First-principles data

Crystal & Space group & Case & Method & Remark & Result & measured \\
\hline
PdPt$_2$Te$_3$ & Cmc2$_1$, No. 36 & - & PBEsol & - & computed band gap 0.00 eV & - \\
Pb$_3$STe$_2$ & Cmmm, No. 65 & - & r2SCAN+rVV10 & doubtful: it includes the strain energy of another functional's geometry & energy relative to the I4/mmm order 13.37 meV/atom & - \\
GeSi$_2$O$_6$ & C2, No. 5 & +0.5% biaxial strain parallel to (001) & CHGNet 0.3.0+D3(BJ) (machine-learned potential) & - & volume 13.2 Å³ per atom & - \\
BAlN$_2$ & P$\bar{4}$m2, No. 115 & -0.5% biaxial strain parallel to (001) & PBEsol & - & energy relative to the unstrained cell 0.798 meV/atom; mean in-plane stress, positive in tension -2.500 GPa & - \\
PbGeCSe & P3m1, No. 156 & - & LDA & - & computed band gap 0.00 eV & - \\
Sn$_2$Si$_3$C$_5$ & Cm, No. 8 & - & PBE & - & computed smallest direct gap 1.671 eV & - \\
bismuth monoiodide & P6$_3$/mmc, No. 194 & - & SCAN & doubtful: it includes the strain energy of another functional's geometry & energy relative to the C2/m structure 799.6 meV/atom & - \\
rocksalt vanadium nitride & Fm$\bar{3}$m, No. 225 & - & rSCAN & - & density of states at the Fermi level 0.861 states/eV per atom; mean Fermi velocity 4.402 10⁵ m/s & - \\
ScBN$_2$ & P$\bar{6}$m2, No. 187 & in the unit cell of AlBN$_2$ & rev-vdW-DF2 & - & density of states within about 0.2 eV of the Fermi level 0.399 states/eV per atom; mean Fermi velocity 2.593 10⁵ m/s & - \\
TaSiC$_2$ & P3m1, No. 156 & in the unit cell of VSiC$_2$ & PBE & - & density of states within about 0.2 eV of the Fermi level 0.258 states/eV per atom & - \\
YScIn$_2$N$_4$ & Pmmm, No. 47 & uniaxial strain ∥ [001]: +1% & PBEsol & - & volume 12.8 Å³ per atom & - \\
ZrSnSi$_2$O$_8$ & Immm, No. 71 & -3% biaxial strain parallel to (001) & PBEsol & - & hole mass (harmonic mean over directions) 1.573 m_e; energy relative to the unstrained cell 46.40 meV/atom; mean in-plane stress, positive in tension -25.62 GPa & - \\
Nb$_2$Se$_5$ & P2/m, No. 10 & - & SevenNet-0 (machine-learned potential) & - & lowest optical phonon at the zone centre (negative if imaginary) -33.68 cm⁻¹ & - \\
Cs2HfPCl & P-6m2 & - & PET-OMat-S (machine-learned potential) & without LO-TO splitting & highest zone-center phonon frequency 292 cm⁻¹ & - \\
MnFeCo3Ni3 & P-4m2 & -2% biaxial strain in the (001) plane & SevenNet-l3i5 (machine-learned potential) & - & volume 10.8 Å³ per atom & - \\
BaSnZr$_2$O$_6$ & Pmm2, No. 25 & biaxially strained by -3.6% in the (010) plane, cell otherwise fixed & r²SCAN & doubtful & hole mass (harmonic mean over directions) 1.496 m_e & - \\
Ti$_9$Nb & P$\bar{6}$m2, No. 187 & - & GFN1-xTB (tight binding) & - & volume 17.2 Å³ per atom & - \\
CdZnS$_2$ & P$\bar{6}$m2, No. 187 & initial space group Amm2 & HSE06@PBE & - & computed band gap 1.59 eV & - \\
B$_5$P$_2$As$_2$Sb & I$\bar{4}$m2, No. 119 & - & SCAN & doubtful: it includes the strain energy of another functional's geometry & formation energy -0.08 eV per atom & - \\
LaLuO3 & P3m1 & +2.4% biaxial strain in the (0001) plane, other dimensions held & PBE & - & mean distance to the nearest neighbour 2.295 Å; shortest distance from La to its first shell of neighbours 2.397 Å; longest distance from La to its first shell of neighbours 2.717 Å & - \\
Ir3Te5Se & Cm & -1.6% biaxial strain in the (010) plane & PBE & - & longest distance from Ir to its first shell of neighbours 2.717 Å; strain normal to the (010) plane 1.068 % & - \\
beta-lithium nitride & - & +1.5% biaxial strain parallel to (10$\bar{1}$0) & PBE & - & mean electronic relative permittivity 5.383; long-wavelength refractive index (mean over directions) 2.320 & unstrained Li3N (P6/mmm): refractive index = 2.12 (at 589 nm) \\
La$_2$LuAl$_3$O$_9$ & Cmmm, No. 65 & external pressure of 6 GPa & r²SCAN & - & computed band gap 3.88 eV & - \\
Co$_2$PdSi$_6$ & P$\bar{3}$m1, No. 164 & - & MS2 & - & density of states within about 0.2 eV of the Fermi level 0.248 states/eV per atom & - \\